Computed values

1. clean W(110) surface, surface W atom (bonded to H and 10 W, and to Si of the adsorbate; level with the adsorbate-free surface's top heavy atom; one of 2 alike) beside reacted SiH3Cl (split into SiH3 (on W) and Cl (on W)), θ = 0.88 nm⁻²: r²SCAN ΔSCF on r²SCAN+rVV10 geometries (remark: its lab check passed, but had no case like this; other products may be lower) W 4f7/2 core-level binding energy (CLBE, Fermi-level reference, aligned to one measured peak) 31.05 eV, W 4f7/2 CLS relative to the substrate component -0.34 eV, initial-state contribution to the W 4f7/2 core-level shift relative to the substrate peak -0.26 eV, final-state component of the W 4f7/2 CLS (referenced to the substrate line) -0.08 eV
2. bixbyite lanthana, chlorine replacing oxygen: r²SCAN Q_Bader(Cl), q = +1 -0.76 e